First-principles data

When Sn substituting for Mo in scheelite-type BaMoO4 [I41/a] (1 in 8) is calculated with r2SCAN meta-GGA, the cell spin magnetic moment is 2 Bohr magnetons and the maximum atom-resolved spin moment is 0.411 Bohr magnetons. We ran HSE06 hybrid DFT on a Cd substitutional on Cu (Cd_{Cu}) in LaNi4Cu [F-43m] (1 in 4) and found that its ΔE_sub is -0.7 eV. When the (101) surface of MoCo3Al2 [P4/mmm] (13.1 Å film) is calculated with PET-OMat-S (machine-learned potential), the specific surface energy is 2.6 J m-2. When an Ag substitutional on Se (Ag_{Se}) (site 2 of 3) in hafnium triselenide (HfSe3) [P21/m] (1 in 24) is calculated with HSE06 hybrid DFT, the calculated energy of the lowest unoccupied state relative to the highest occupied state is 0.000 eV. We ran DFT (PBEsol) on a Sn substitutional on Sb (Sn_{Sb}) (next to 2 Au and 3 Se) in AuSb3Se3 [P21/m] (1 in 12) and found that its ΔE_sub is -0.3 eV. When a neutral Se vacancy defect (v_{Se}) in Y8PtSe3S4 [R-3m] (32-atom cell, from the pure elements) is calculated with DFT (PBEsol), the formation enthalpy is 3.9 eV. We ran r2SCAN meta-GGA on a neutral C vacancy defect (v_{C}) (next to 3 Hf and 3 Mo) in Hf3MoC2Si2 [P3m1] (32-atom cell) and found that its mean outward relaxation of the nearest neighbours around the defect is 0.052 Å and its largest displacement magnitude among host-lattice atoms is 0.124 Å. When YRh2Zn2 [P4/mbm] is calculated with r²SCAN+D3(BJ), the atomic volume is 16 Å3/atom. We ran PET-OMat-S (machine-learned potential) on the PuCoC2 (010) surface [Amm2] (4.5 Å film) and found that its specific surface energy is 2.2 J m-2. When ZrMn3In6 [Pm] is calculated with PET-OMat-S (machine-learned potential), the formation energy per atom is 0.1 eV per atom. We ran r2SCAN meta-GGA on Ga2AlBN4 [P-42m] and found that its a-axis lattice constant is 4.249 Å and its unit-cell edge length c is 4.247 Å. We ran optB88-vdW on K2CdCl4 [C2/m] (remark: doubtful) and found that its hole effective mass (harmonic mean over directions) is 1.648 m_0. When CaCd3Zn2N2As2 [Pm] is calculated with PET-MAD-S 1.6 (machine-learned potential), the Γ-point frequency of the computational cell's topmost phonon branch is 622.5 cm^-1. We ran GAM on the YNi4ZnSn2 (11-20) surface [R-3m] (4.2 Å film) and found that its work function φ is 4.1 eV. We ran r2SCAN meta-GGA on a Ru substitutional on Rh (Ru_{Rh}) in RhIrAl4 [P4/mmm] (1 in 4) and found that its ΔE_sub is 0.4 eV. We ran MACE-MPA-0 (machine-learned potential) on VIr8 [I4/mmm] and found that its formation energy per atom is -0.2 eV per atom.